Calculated properties

Compound & Space group & System & Method & Remark & Result \\
\hline
cubic Ba$_{2}$LaRhO$_{6}$(110) slab & Fm$\bar{3}$m & slab thickness = 9.0 Å & r2SCAN & - & electron work function 4.09 eV \\
CsNa3La2Ru2O12 & P-4m2 & - & PBEsol & - & DOS within ~0.4 eV of E$_{F}$ 0.454 states/eV per atom \\
monoclinic HfZrS$_{2}$Se$_{2}$ & P2/m & P-on-Se substitution (PSe) (next to 3 Zr), on 1 of 8 sublattice sites & HSE06+D3(BJ) & - & calculated largest eigenvalue gap in the neighborhood of the Fermi level 0.862 eV; calculated electronic gap between occupied and empty levels 0.000 eV \\
trigonal Co$_{2}$PdNi & P3m1 & - & OFR2 & doubtful: it includes the strain energy of another functional's geometry & E$_{f}$ 0.08 eV/atom \\